Simulation summary

Formula & Space group & Case & Functional & Average lateral strain [%] \\
\hline
AlB2-type NbB2 & - & +1% uniaxial strain along [0001] & DFT-PBEsol & -0.249 \\
EuAl2Si2 & P-3m1 & +1.5% uniaxial strain along [0001] & DFT-PBE & -0.281 \\
Mg3ZnO4 & P4/mmm & -3% uniaxial strain along [001] & DFT (LDA) & 0.867 \\
Sc2YLaO6 & P-6m2, No. 187 & +1% uniaxial strain along [1-100] & DFT-PBE & -0.342 \\
ZnGaInO4 & R3m, No. 160 & +1.6% uniaxial strain along [11-20] & DFT-PBE & -0.549 \\
ordered W0.5Mo0.5STe & P-6m2, No. 187 & +0.5% uniaxial strain along [0001] & PBE+D3(BJ) & -0.028 \\
Ru2RhPt & P3m1 & -3.6% uniaxial strain along [1-100] & DFT-PBEsol & 1.065 \\
V3Ag2S6Te & P-62m, No. 189 & -2.4% uniaxial strain along [1-100] & DFT (r2SCAN) & 0.485 \\
ScInN2 & P4/mmm & +1% uniaxial strain along [001] & DFT-PBEsol & -0.264 \\
tetragonal TiPbO3 & - & +2.4% uniaxial strain along [001] & DFT-PBE & -0.422 \\
Pb2ZrNbO6 & P4/mmm & +1% uniaxial strain along [001] & DFT-PBEsol & -0.234 \\
δ-WN & - & +2.4% uniaxial strain along [1-100] & DFT-PBE & -0.557 \\
TiSiC2 & R3m, No. 160 & +2% uniaxial strain along [0001] & DFT-PBE & -0.398 \\
MgZn & P63/mmc & -1.2% uniaxial strain along [0001] & DFT-PBE & 0.338 \\
NiAs-type MoN & P63/mmc & -3% uniaxial strain along [0001] & DFT-PBE & 0.925 \\
Ag3In4 & I4/mmm & -0.75% uniaxial strain along [001] & DFT (r2SCAN) & 0.320 \\
ordered W0.5Mo0.5Co3 & P-6m2, No. 187 & +2% uniaxial strain along [11-20] & DFT-PBE & -0.525 \\
Zn3CdMg2O6 & R3, No. 146 & -1.2% uniaxial strain along [0001] & DFT-PBEsol & 0.401 \\
VWS4 & P-6m2, No. 187 & -0.5% uniaxial strain along [1-100] & PBE+D3(BJ) & 0.084 \\
ZnCoTe2 & P-3m1, No. 164 & -1.5% uniaxial strain along [11-20] & DFT-PBEsol & 0.588 \\
stishovite (SiO2) & - & -1.2% uniaxial strain along [110] & DFT-PBE & 0.115 \\
GeBi2Sb2Te7 & P-3m1, No. 164 & -1.5% uniaxial strain along [11-20] & rev-vdW-DF2 & 0.497 \\
ReTiW2S8 & P3m1, No. 156 & +1% uniaxial strain along [11-20] & PBE+D3(BJ) & -0.235 \\
BaSi2 & P6/mmm, No. 191 & -1% uniaxial strain along [1-100] & DFT-PBEsol & 0.490 \\
1T-TaS2 & P-3m1, No. 164 & -0.5% uniaxial strain along [1-100] & PBE+D3(BJ) & 0.087 \\
tetragonal LaC2 & - & -0.8% uniaxial strain along [001] & DFT-PBEsol & 0.088 \\
SnHg2NiLi4 & R3m, No. 160 & -0.8% uniaxial strain along [0001] & DFT (r2SCAN) & 0.142 \\
ordered Ca0.5Sr0.5O2 & I422, No. 97 & +3% uniaxial strain along [001] & DFT-PBEsol & -0.380 \\
SnMnNP & P3m1, No. 156 & -1% uniaxial strain along [1-100] & DFT-PBEsol & 0.247 \\
ordered Mg0.25Zn0.75S0.5Se0.5 & P3m1, No. 156 & +2% uniaxial strain along [1-100] & DFT-PBEsol & -0.603 \\
4H-SiC & - & +2% uniaxial strain along [0001] & DFT-PBE & -0.157 \\
ZrAl & P4/mmm & -1.6% uniaxial strain along [001] & DFT (r2SCAN) & 0.510 \\